{"formula": "HgNa2K2As2(11-20) slab", "sg": "R-3m", "case": "13.3 Å film", "xc": "r2SCAN+D3(BJ)-ATM", "ionization potential [eV]": 3.26}
{"formula": "SrSiAs2O8(100) slab", "sg": "C2/m", "case": "3.9 Å film", "xc": "HSEsol", "ionization potential [eV]": 6.63}